DFT results

LaLuS3 in Cmcm was studied in r2SCAN+rVV10, where its energy change ΔE on giving off solid S equals 2.95 eV atom⁻¹ and its first-step mass loss due to S release equals 2.8 %.